| crystal | space group | case | theory | remark | E_form [eV/atom] |
|---|---|---|---|---|---|
| TiTaV2O6 | R3 | - | WC | doubtful: it includes the strain energy of another functional's geometry | -2.59 |
| La6In2N (lanthanum indium nitride) | No. 225 | - | TM | - | -0.62 |
| ZrTiCN | No. 99 | - | r2SCAN | - | -1.49 |
| CsNa4Cl5 (cesium sodium chloride) | No. 71 | - | LDA | - | -1.93 |
| IrCo2 intermetallic | No. 227 | - | MACE-MPA-0 (machine-learned potential) | - | 0.12 |
| SnGe3C10 | No. 160 | - | HSE06 | doubtful: it includes the strain energy of another functional's geometry | 0.86 |
| GaTaO4 (gallium tantalum oxide) | No. 65 | - | HSE06 | - | -2.51 |
| LaGe2BiO6 | No. 166 | - | r2SCAN | - | -1.67 |
| InSbF6 | No. 12 | - | PET-MAD-S 1.6 (machine-learned potential) | - | -2.56 |
| Sc2In2Al3Sb7 (scandium indium aluminum antimonide) | No. 8 | - | PBEsol | - | -0.18 |
| HfCuSi (hafnium copper silicide) | No. 194 | - | r2SCAN | - | -0.58 |
| Ti5W intermetallic | No. 191 | - | r2SCAN | - | 0.05 |
| Ca2CPNIBr | Pm | - | vdW-DF-C09 | doubtful: it includes the strain energy of another functional's geometry | -1.31 |
| Cu2SiTe3 | Cm | Cm order | BEEF-vdW | doubtful: it includes the strain energy of another functional's geometry | 0.01 |
| Ru3PtAl4 intermetallic | No. 166 | - | PET-OMat-S (machine-learned potential) | - | -0.81 |
| Cr3Al2Ga2 | Cmmm | - | PET-OMat-S (machine-learned potential) | - | 0.08 |
| ZrBr2Cl | Amm2 | - | N12 | doubtful: it includes the strain energy of another functional's geometry | -1.47 |
| MnFe3Te4 (manganese iron telluride) | No. 111 | - | mBEEF | doubtful: it includes the strain energy of another functional's geometry | -0.09 |
| Ca2PtNiO6 (calcium platinum nickel oxide) | No. 148 | - | mBEEF | doubtful: it includes the strain energy of another functional's geometry | -1.76 |
| CuAgPb2S2F2 | No. 115 | - | PBEsol | - | -1.01 |
| EuPtAs2 (europium platinum arsenide) | No. 63 | - | r2SCAN | doubtful: it includes the strain energy of another functional's geometry | -0.97 |
| Al2Ir2FeMnZr2 | No. 115 | - | PBEsol | - | -0.63 |
| Sr4Hf4O11 (strontium hafnium oxide) | No. 38 | - | PBEsol | doubtful: two programs disagree under PBEsol | -3.33 |
| HfTi2Cu intermetallic | No. 123 | - | PET-OMat-S (machine-learned potential) | - | -0.04 |
| Fe2CoB2 (iron cobalt boride) | No. 127 | - | r2SCAN | doubtful | -0.24 |
| Nb5Ge (niobium germanide) | No. 189 | - | r²SCAN+rVV10 | - | 0.06 |
| YInPt2O7 (yttrium indium platinum oxide) | No. 74 | - | HSE06 | - | -1.61 |
| AgCd2GaS4 | Pm | - | r2SCAN | - | -0.63 |
| UNi2Al3 | P6/mmm | - | HSE06 | not the ground state; doubtful | -0.63 |
| B4PAsSb2 | No. 25 | - | RPA@r²SCAN | - | 0.05 |
| Sc4Sb2PTe | No. 123 | - | mBEEF | - | -1.15 |
| PdPtAgZn intermetallic | No. 139 | - | PBEsol | - | -0.32 |